DFT results

We ran r²SCAN on monoclinic RbCmW₂O₈ [#15] and found that its mean Bader effective charge QB of Rb is 0.88 e, its average QTAIM charge on Cm is 2.24 e, its mean Bader effective charge QB of W is 3.07 e and its mean Bader effective charge QB of O is -1.16 e.

When Hf6FeCo5 [Immm] is calculated with r²SCAN, the maximum ρλ over the transport axes is 19.4 ×10⁻¹⁶ Ω m² and the current spin polarisation P is 55 %.

We ran r²SCAN on monoclinic LiKCsH₃ [#11] and found that its conduction-band effective mass along c is 0.80 m_0, its electron effective mass along the b axis is 1.2 m_0 and its electron effective mass m* parallel to the reciprocal axis a* is 2.1 m_0.

We ran r²SCAN on monoclinic PdNiLa₃ [#12] and found that its magnitude of the Pd quadrupole coupling constant is 161 MHz and its position of the highest-frequency peak in the palladium NQR spectrum is 47.5 MHz.

We ran r²SCAN on RhPd3Cu2 [P4/mmm] and found that its maximum ρλ over the transport axes is 13.7 ×10⁻¹⁶ Ω m² and its current spin polarisation P is 26 %.

We ran r²SCAN on monoclinic IrCoS₄ [#14] and found that its Co 3d projected DOS at the Fermi level (states/eV per Co atom) is 0.10, its Ir 5d projected DOS at the Fermi level (states/eV per Ir atom) is 0.059 and its S 3p projected DOS at the Fermi level (states/eV per S atom) is 0.099.

When orthorhombic PaBaTl₂Cl₈ [#47] is calculated with r²SCAN+rVV10, the hole mass along the a-axis is 16 m_0.

We ran r²SCAN+rVV10 on orthorhombic InMgLaTe₃ [#63] (remark: elastically unstable) and found that its C11 is 53.1 GPa, its C12 is 19.5 GPa, its C13 is 13.8 GPa, its C22 is 29.0 GPa, its C23 is 11.9 GPa and its C33 is 51.3 GPa.

When monoclinic ScAgTe₃ [#11] is calculated with r²SCAN+rVV10, the N(EF) with SOC is 0.08 per eV per atom.

We ran r²SCAN on Sc6SnSb2Se3 [C2/m] and found that its zz component of the Sn electric-field-gradient tensor in its principal axis system is -3.58 ×10²¹ V/m², its (Vxx − Vyy)/Vzz at the Sn site is 0.22, its zz component of the Sb electric-field-gradient tensor in its principal axis system is -0.54 ×10²¹ V/m², its (Vxx − Vyy)/Vzz at the Sb site is 0.66, its magnitude of the Sb quadrupole coupling constant is 7.14 MHz and its position of the highest-frequency peak in the antimony NQR spectrum is 2.00 MHz.

When tetragonal Co₂Hf₂Mg [#127] is calculated with r²SCAN, the density of states at the Fermi energy is 0.86 per eV per atom.

We ran r²SCAN on orthorhombic ZnCu₃Ca₃ [#63] and found that its density of states at the Fermi energy is 0.51 per eV per atom.